Simulation summary

Calculations on the Se_i^{0} defect in NaCrSe2 [No. 164] (36-atom cell) with r2SCAN+rVV10 yield a total magnetic moment per cell of 27 Bohr magnetons and a maximum spin magnetic moment on a single atom of 3.047 Bohr magnetons.